Computed values

YBiO₂Cl₂ (Imma) by r²SCAN+D4 → electron effective mass 0.59 mₑ